GaGe2Sb [I-42d] by r2SCAN+SOC -> mean density of states in a window of roughly ±0.2 eV centred on E_F 0.011 states/eV per atom
Ca2Pt2Sn [Immm], (100) slab, 6.7 Å film by N12 (remark: doubtful) -> mean density of states in a window of roughly ±0.2 eV centred on E_F 0.588 states/eV per atom
Sc3RuPt2 [P4/mmm] by HSEsol -> mean density of states in a window of roughly ±0.2 eV centred on E_F 0.305 states/eV per atom
U2N2Te [I4/mmm] by LDA -> mean density of states in a window of roughly ±0.2 eV centred on E_F 1.665 states/eV per atom, near-E_F spin polarization 91.39 %, maximum local spin moment 1.430 Bohr magnetons
Sc2Pd4ZnIn [R-3m], (10-10) slab, 6.5 Å film by HSE06 -> mean density of states in a window of roughly ±0.2 eV centred on E_F 0.406 states/eV per atom
HfIrCuAl [F-43m] by HSE06 -> mean density of states in a window of roughly ±0.2 eV centred on E_F 0.503 states/eV per atom, ⟨v_F⟩ 4.990 10⁵ m/s
HfTiGe4 [C2/m], (110) slab, 5.9 Å film by r2SCAN -> mean density of states in a window of roughly ±0.2 eV centred on E_F 0.458 states/eV per atom
Pb2TaRuO6 [R-3] by PBEsol -> mean density of states in a window of roughly ±0.2 eV centred on E_F 0.353 states/eV per atom, near-E_F spin polarization -75.26 %, G_H 48.47 GPa, Young's modulus (Voigt–Reuss–Hill average) 134.4 GPa, single-crystal elastic constant C11 257.3 GPa, single-crystal elastic constant C12 188.0 GPa
rutile VO2 [P42/mnm], (001) surface, 7.0 Å film by r2SCAN (remark: doubtful) -> mean density of states in a window of roughly ±0.2 eV centred on E_F 0.262 states/eV per atom, near-E_F spin polarization 99.56 %, maximum local spin moment 1.071 Bohr magnetons
Ca2Sn2AsP, (110) film, about 12 Å thick, with Y for the outermost Ca by HISS+SOC (remark: doubtful) -> mean density of states in a window of roughly ±0.2 eV centred on E_F 0.135 states/eV per atom
Ti3Co [Imm2], (100) slab, 4.3 Å film by r2SCAN (remark: doubtful) -> mean density of states in a window of roughly ±0.2 eV centred on E_F 1.050 states/eV per atom, near-E_F spin polarization 17.85 %, maximum local spin moment 1.236 Bohr magnetons
Au2SnBi2 [P21/m], (010) surface, 4.3 Å film by HSE06 -> mean density of states in a window of roughly ±0.2 eV centred on E_F 0.207 states/eV per atom